Simulation summary

RbLiMnTe2 [I-4m2] by HSE06 → calculated band gap 2.76 eV
Ba4MnSb3O12 [Im-3m] by HSE06 → calculated band gap 0.00 eV
PbSeO3 [P21/c] by HSE06 → calculated band gap 4.52 eV; vs experimental value: PbSeO3 (P21/m): band gap = 3.17 eV
Na3Li3HgCl8 [R-3m] by HSE06 → calculated band gap 3.90 eV
Dy2ZrS5 [Pnma] by HSE06 (remark: 4f levels left out) → calculated band gap 2.01 eV
Ni5Sb(PO4)6 [R3] by HSE06 → calculated band gap 0.88 eV
Ba2MnPd3As4 [P-4m2] by HSE06 → calculated band gap 0.00 eV
RbFeF4 [P4/mbm] by HSE06 → calculated band gap 4.93 eV
PbYb2S4 [Pnma] by HSE06 → calculated band gap 0.00 eV
CeYO2Se [Cm] by HSE06 → calculated band gap 3.03 eV
MgOsO4 [Cmmm] by HSE06 → calculated band gap 1.72 eV
KLaZnS3 [Pnma] by HSE06 → calculated band gap 3.35 eV
LuHBr [R-3m] by HSE06 → calculated band gap 0.00 eV
Ba4Gd2Cd3S10 [Cmc21] by HSE06 → calculated band gap 2.73 eV
Pu2Rh3P [R-3m] by r²SCAN → calculated band gap 0.00 eV
NaCrGeS3 [P21/m] by HSE06 → calculated band gap 1.78 eV
Sc3Cu4Si4 [Immm] by r²SCAN → calculated band gap 0.00 eV
MnRhO4 [I41md] by HSE06 → calculated band gap 0.14 eV
Fe2Ta11Se8 [Pnnm] by HSE06 → calculated band gap 0.00 eV
Cu2ZrTeS2 [C2/m] by r²SCAN → calculated band gap 0.27 eV
MnRh2Cu [P4/mmm] by r²SCAN → calculated band gap 0.00 eV
Cs2AgYBr6 [Fm-3m] by HSE06 → calculated band gap 4.67 eV
Cs2PtSb2 [Cmcm] by r2SCAN+rVV10 → calculated band gap 0.91 eV
Na2MgPuS4 [P2/m] by HSE06 → calculated band gap 1.96 eV
NaLiMgSe2 [P3m1] by HSE06 → calculated band gap 3.10 eV
C4H2Cl2N4O3 [P21/c] by HSE06 → calculated band gap 4.33 eV
K2AsBr5 [I4mm] by HSE06 → calculated band gap 3.34 eV
FePdAu2 [P4/mmm] by HSE06 → calculated band gap 0.00 eV
Pt5CuP [P4/mmm] by r²SCAN → calculated band gap 0.00 eV
SrNb4O11 [P6322] by HSE06 → calculated band gap 4.21 eV
C15H17O4P [P21] by HSE06 → calculated band gap 3.72 eV
Bi2MgF12 [P-1] by GW (G0W0 from r2SCAN) → calculated band gap 6.29 eV